Simulation summary

1. RuO2 (P42/mnm), N migration by the interstitial mechanism, at rest N takes a site of O and pushes that atom out, at the highest saddle for diffusion in three dimensions, N next to 2 O and 2 Ru: r²SCAN (remark: run without spin, though r2SCAN would give the crystal moments) ħω of N (softer of two modes perpendicular to the path, fixed host) 59 meV, upper local-mode energy ħω_⊥ of nitrogen transverse to the path (frozen host) 81 meV
2. cubic NbC (Fm-3m, no. 225), nitrogen at an interstitial site (N_i), most stable site, N next to 1 C: r²SCAN lowest of the three local vibrational mode energies of N (host atoms fixed) 81 meV, N vibrational energy ħω (middle of three modes, frozen host lattice) 81 meV, energy of the highest of the three local vibrational modes of N in a frozen host lattice 116 meV
3. NiSi2 (Fm-3m), N migration by the interstitial mechanism, at the highest saddle for diffusion in three dimensions, N next to 2 Si and 2 Ni: r²SCAN ħω of N (softer of two modes perpendicular to the path, fixed host) 22 meV, upper local-mode energy ħω_⊥ of nitrogen transverse to the path (frozen host) 131 meV